Calculated properties

clean monoclinic HfO₂(001) surface, Si atom (in H5Si2; bonded to 3 H and Si) of reacted Si2H6 (split into H5Si2 (on Hf and O) and H (on Hf)), at a coverage of 0.95/nm² | r2SCAN+rVV10 (remark: the surface is metastable, as it has a lower form; other products may be lower) | distance from Si to its nearest bonded H neighbour: 1.48 Å | maximum Si–H bond length: 1.49 Å | internuclear distance of the silicon-silicon bond: 2.34 Å | height h above the top non-H atom of the adsorbate-free slab: 2.8 Å
bare (0001)-oriented slab of hexagonal La₂O₃, Si atom (in SiH3; bonded to 3 H, and to 2 La of the surface) of reacted Si2H6 (split into SiH3 (on O) and SiH3 (on La)), at a coverage of 0.83/nm² | r2SCAN+rVV10 (remark: other products may be lower) | distance from Si to its nearest bonded H neighbour: 1.50 Å | maximum Si–H bond length: 1.55 Å | minimum adsorbate–substrate bond length d(Si–La): 3.27 Å | distance from Si to the farthest surface La atom bonded to it: 3.32 Å | height h above the top non-H atom of the adsorbate-free slab: 1.9 Å
clean Al(111) surface, Si atom (bonded to 3 H and N) of intact adsorbed SiH3(NMe2), at a coverage of 0.91/nm² | r2SCAN+rVV10 | distance from Si to its nearest bonded H neighbour: 1.48 Å | maximum Si–H bond length: 1.49 Å | d(Si–N): 1.80 Å | height h above the top non-H atom of the adsorbate-free slab: 3.4 Å
bare (010)-oriented β-Ga₂O₃ surface, Si atom (in C6H16NSi; bonded to 2 H and N, and to 2 O of the surface) of reacted SiH3(NiPr2) (split into C6H16NSi (on Ga and O) and H (on Ga)), at a coverage of 0.73/nm² | r2SCAN+rVV10 (remark: the surface is metastable, as it has a lower form; other products may be lower) | distance from Si to its nearest bonded H neighbour: 1.47 Å | maximum Si–H bond length: 1.54 Å | d(Si–N): 2.07 Å | minimum adsorbate–substrate bond length d(Si–O): 1.67 Å | distance from Si to the farthest surface O atom bonded to it: 1.83 Å | height h above the top non-H atom of the adsorbate-free slab: 1.1 Å
(101̄0) face of beta-Si₃N₄ bearing 4.5 NH₂ and 4.5 NH species per square nanometre, Si atom (bonded to 2 H and 2 Cl, and to 2 N of the surface) of intact adsorbed SiH2Cl2, at a coverage of 0.76/nm² | r2SCAN+rVV10 | distance from Si to its nearest bonded H neighbour: 1.45 Å | maximum Si–H bond length: 1.48 Å | distance from Si to its nearest bonded Cl neighbour: 2.25 Å | maximum Si–Cl bond length: 2.31 Å | minimum adsorbate–substrate bond length d(Si–N): 2.02 Å | distance from Si to the farthest surface N atom bonded to it: 2.03 Å